crystal; space group; theory; refractive index; birefringence
trigonal Ba8Ta14WTcO48; #149; HSE06, on the structure from r2SCAN, of the electrons alone, at long wavelengths; 1.888; 0.227
orthorhombic Sr23HgZr4O32; #38; PBE0, of the electrons alone, at long wavelengths; 1.809; 0.022
LuWN3; C2/c; r2SCAN, of the electrons alone, at long wavelengths; 2.571; 0.140
rhombohedral AgTaO3; #167; r2SCAN, of the electrons alone, at long wavelengths; 2.431; 0.007
double perovskite Ba2ScSbO6; -; r2SCAN, of the electrons alone, at long wavelengths; 2.049; 0.000